Simulation summary

ordered Ge₀.₅Si₀.₅O₂ (space group C2/m, No. 12) by vdW-DF-cx → conduction-band effective mass 0.37 mₑ
Cl2 Nb1 S2, nanosheet, constrained to the NbS₂Br₂ lattice by DFT-PBEsol → conduction-band effective mass 1.24 mₑ
Hf1 O6 Pb2 Sn1 (space group I4mm, No. 107) by DFT-r2SCAN → conduction-band effective mass 0.32 mₑ
O3 Sn1 Zn1 (space group R3c, No. 161), -1.2% equibiaxial strain in (0001) by PW91 → conduction-band effective mass 0.18 mₑ
ordered Sn₀.₂₅Ge₀.₂₅Si₀.₅O₂ (space group Imm2, No. 44), -2% equibiaxial strain in (010) by BLYP → conduction-band effective mass 0.36 mₑ
Al2 Bi1 La1 O6 (space group P4/nbm, No. 125) by DFT-r2SCAN → conduction-band effective mass 0.59 mₑ
GaBP2 (space group R3m) by DFT-PBEsol (remark: doubtful: the gap is so narrow that the bands may be inverted) → conduction-band effective mass 0.31 mₑ
ordered Mg₀.₁₂₅Cd₀.₃₇₅Zn₀.₅O (space group Pm, No. 6) by DFT-PBE → conduction-band effective mass 0.12 mₑ
Al1 La2 O6 Sc1 (space group P4/mmm, No. 123) by DFT-PBEsol → conduction-band effective mass 0.56 mₑ
Nb1 O4 Y1 (space group P4̄m2, No. 115), at 4 GPa by rVV10 (remark: doubtful) → conduction-band effective mass 0.62 mₑ
SnSi3O8 (space group P3), +1.5% biaxial strain in the (0001) plane by DFT-PBEsol → conduction-band effective mass 0.76 mₑ
rock-salt NaCl (space group Fm-3m) by PBE+D3(BJ) → conduction-band effective mass 0.40 mₑ